DFT results

Experiment gives unstrained MnPS3 (monoclinic, C2/m) an optical gap of 3.0 eV. MnPS3 in C2/m (-0.75% uniaxial strain along [010]) was studied in rev-vdW-DF2, where its calculated band gap equals 0.90 eV.
When SiO2 (P3121) is measured, the band gap is 9.0 eV (quartz, approximate). alpha-quartz silica was studied in rVV10, where its calculated band gap equals 5.48 eV.
Experiment gives SrSnO3 (perovskite, Pnma) an optical gap of 4.06 eV. Within PBEsol+D3(BJ), cubic perovskite strontium stannate is found to have a calculated band gap of 1.60 eV.
Within mBJ, CaMgFeH6 in F-43m, no. 216 is found to have a calculated band gap of 2.96 eV.